Crystal & Case & Theory & Remark & Result \\
\hline
SiOCH model surface of methylated a-SiO2 (2.8 Si-CH3/nm², 1.4 OH/nm²) & (benzene)(1,3-cyclohexadiene)ruthenium adsorbed on a full inhibitor layer of bis(dimethylamino)dimethylsilane (bound by SiMe2(NMe2)2 + H* → SiC4H12N* + C2H7N; 0.7 per nm²), 1.45 nm² cell & transition-state theory on ωB97M-V//r2SCAN+rVV10 & not checked against measurements; one patch of a glass that a learned potential made; the slab may have a lower form; with estimated vibrations & Arrhenius desorption activation energy of the intact molecule at 250 °C 0.66 eV; log10 k_des (k_des in s⁻¹) for desorption of the intact molecule at 150 °C 10.1; log10 k_des (k_des in s⁻¹) for desorption of the intact molecule at 250 °C 11.6; log10 k_des (k_des in s⁻¹) for desorption of the intact molecule at 350 °C 12.6 \\
Mo(110) (clean surface) & MoO2Cl2 adsorbed on a full inhibitor layer of chlorotrimethylsilane (bound by SiMe3Cl → SiC3H9* + Cl*; 2.0 per nm²), less one molecule per cell,, 1.54 nm² cell & transition-state theory on r2SCAN+rVV10 & not checked against measurements; with estimated vibrations & Arrhenius desorption activation energy of the intact molecule at 400 °C 5.35 eV; log10 of the prefactor of molecular desorption in s⁻¹ at 400 °C 18.2; log10 k_des (k_des in s⁻¹) for desorption of the intact molecule at 250 °C -33.4; log10 k_des (k_des in s⁻¹) for desorption of the intact molecule at 400 °C -21.9; log10 k_des (k_des in s⁻¹) for desorption of the intact molecule at 550 °C -14.6 \\
Cu2O(100) with 5.6 bridging OH per nm² (a model of copper's native oxide), carrying the product of RuCp2 → C10H9Ru* + H* (by C-H scission, and then H2O leaves to the gas, taking the surface's OH with it) & H2 adsorbed, 1.43 nm² cell & transition-state theory on optB88-vdW//r2SCAN+rVV10 & not checked against measurements; the precursor's own reaction is doubtful & Arrhenius desorption activation energy of the intact molecule at 250 °C 0.02 eV; log10 k_des (k_des in s⁻¹) for desorption of the intact molecule at 150 °C 12.3; log10 k_des (k_des in s⁻¹) for desorption of the intact molecule at 250 °C 12.4; log10 k_des (k_des in s⁻¹) for desorption of the intact molecule at 350 °C 12.4; log10 k_des (k_des in s⁻¹) for desorption of the intact molecule at 450 °C 12.4 \\
amorphous Si3N4 with 4.3 NH2 and 4.3 NH per nm² & (tert-butyl)phosphine adsorbed, 1.16 nm² cell & transition-state theory on ωB97M-V//r2SCAN+rVV10 & not checked against measurements; one patch of a glass that a learned potential made; the slab has a lower form & Arrhenius desorption activation energy of the intact molecule at 250 °C 0.47 eV; log10 k_des (k_des in s⁻¹) for desorption of the intact molecule at 150 °C 10.6; log10 k_des (k_des in s⁻¹) for desorption of the intact molecule at 250 °C 11.7; log10 k_des (k_des in s⁻¹) for desorption of the intact molecule at 350 °C 12.4; log10 k_des (k_des in s⁻¹) for desorption of the intact molecule at 450 °C 12.9 \\
bare Ru(0001) & (2,4-dimethylpentadienyl)(ethylcyclopentadienyl)ruthenium adsorbed on a full inhibitor layer of pyridine (bound by pyridine → pyridine*; 2.5 per nm²), 1.57 nm² cell & transition-state theory on r2SCAN+rVV10 & not checked against measurements; with estimated vibrations & Arrhenius desorption activation energy of the intact molecule at 250 °C 0.77 eV; log10 of the prefactor of molecular desorption in s⁻¹ at 250 °C 18.9; log10 k_des (k_des in s⁻¹) for desorption of the intact molecule at 150 °C 9.7; log10 k_des (k_des in s⁻¹) for desorption of the intact molecule at 250 °C 11.5; log10 k_des (k_des in s⁻¹) for desorption of the intact molecule at 350 °C 12.7 \\
W(110) (clean surface) & MoCl5 adsorbed on a full inhibitor layer of (dimethylamino)trimethylsilane (bound by SiMe3(NMe2) → SiC5H14N* + ½ H2; 2.0 per nm²), 1.48 nm² cell & transition-state theory on optB88-vdW//r2SCAN+rVV10 & not checked against measurements; the inhibitors move aside, over an unknown barrier; with estimated vibrations & Arrhenius desorption activation energy of the intact molecule at 400 °C 5.30 eV; log10 k_des (k_des in s⁻¹) for desorption of the intact molecule at 250 °C -32.4; log10 k_des (k_des in s⁻¹) for desorption of the intact molecule at 400 °C -21.0; log10 k_des (k_des in s⁻¹) for desorption of the intact molecule at 550 °C -13.8 \\
bare TiN(100) surface & butylphosphonic acid adsorbed, 1.16 nm² cell & transition-state theory on optB88-vdW//r2SCAN+rVV10 & not checked against measurements; the adsorbed molecule has all but reacted & Arrhenius desorption activation energy of the intact molecule at 250 °C 1.47 eV; log10 k_des (k_des in s⁻¹) for desorption of the intact molecule at 150 °C 3.4; log10 k_des (k_des in s⁻¹) for desorption of the intact molecule at 250 °C 6.7; log10 k_des (k_des in s⁻¹) for desorption of the intact molecule at 350 °C 9.0; log10 k_des (k_des in s⁻¹) for desorption of the intact molecule at 450 °C 10.6 \\
amorphous HfO2 surface bearing 6.7 OH groups per nm² & AsH3 adsorbed, 1.19 nm² cell & transition-state theory on optB88-vdW//r2SCAN+rVV10 & not checked against measurements; one patch of a glass that a learned potential made & Arrhenius desorption activation energy of the intact molecule at 250 °C 0.42 eV; log10 k_des (k_des in s⁻¹) for desorption of the intact molecule at 150 °C 9.7; log10 k_des (k_des in s⁻¹) for desorption of the intact molecule at 250 °C 10.6; log10 k_des (k_des in s⁻¹) for desorption of the intact molecule at 350 °C 11.3; log10 k_des (k_des in s⁻¹) for desorption of the intact molecule at 450 °C 11.7 \\
amorphous Al2O3 surface bearing 7.2 OH groups per nm² & MoCl5 adsorbed on a full inhibitor layer of butanoic acid (bound by nPrCOOH + OH* → C4H7O2* + H2O; 4.5 per nm²), less one molecule per cell,, 1.11 nm² cell & transition-state theory on rev-vdW-DF2//r2SCAN+rVV10 & not checked against measurements; one patch of a glass that a learned potential made; the reference layer relaxed to a lower form; the slab has a lower form; with estimated vibrations & Arrhenius desorption activation energy of the intact molecule at 400 °C 1.20 eV; log10 k_des (k_des in s⁻¹) for desorption of the intact molecule at 250 °C 5.6; log10 k_des (k_des in s⁻¹) for desorption of the intact molecule at 400 °C 8.2; log10 k_des (k_des in s⁻¹) for desorption of the intact molecule at 550 °C 9.8 \\
Cu(111) (clean surface) & (cyclopentadienyl)trimethoxohafnium adsorbed, 0.88 nm² cell & transition-state theory on r2SCAN+rVV10 & - & Arrhenius desorption activation energy of the intact molecule at 250 °C 1.26 eV; log10 of the prefactor of molecular desorption in s⁻¹ at 250 °C 20.2; log10 k_des (k_des in s⁻¹) for desorption of the intact molecule at 150 °C 5.1; log10 k_des (k_des in s⁻¹) for desorption of the intact molecule at 250 °C 8.0; log10 k_des (k_des in s⁻¹) for desorption of the intact molecule at 350 °C 10.0; log10 k_des (k_des in s⁻¹) for desorption of the intact molecule at 450 °C 11.3 \\
amorphous TiO2 surface bearing 4.1 OH groups per nm² & tetrakis(dimethylamido)hafnium adsorbed on a full inhibitor layer of acetylacetone (enol) (bound by Hacac + OH* → C5H7O2* + H2O; 2.0 per nm²), less one molecule per cell,, 1.46 nm² cell & transition-state theory on rev-vdW-DF2//r2SCAN+rVV10 & not checked against measurements; one patch of a glass that a learned potential made; with estimated vibrations & Arrhenius desorption activation energy of the intact molecule at 250 °C 1.41 eV; log10 k_des (k_des in s⁻¹) for desorption of the intact molecule at 150 °C 7.1; log10 k_des (k_des in s⁻¹) for desorption of the intact molecule at 250 °C 10.4; log10 k_des (k_des in s⁻¹) for desorption of the intact molecule at 350 °C 12.5 \\
hydroxylated monoclinic ZrO2(-111), with 4.5 bridging OH per nm² & MoOF4 adsorbed, 1.33 nm² cell & transition-state theory on r2SCAN+rVV10 & not checked against measurements; includes a rearrangement of the surface & Arrhenius desorption activation energy of the intact molecule at 250 °C 3.00 eV; log10 of the prefactor of molecular desorption in s⁻¹ at 250 °C 18.4; log10 k_des (k_des in s⁻¹) for desorption of the intact molecule at 150 °C -17.3; log10 k_des (k_des in s⁻¹) for desorption of the intact molecule at 250 °C -10.5; log10 k_des (k_des in s⁻¹) for desorption of the intact molecule at 350 °C -5.9; log10 k_des (k_des in s⁻¹) for desorption of the intact molecule at 450 °C -2.5 \\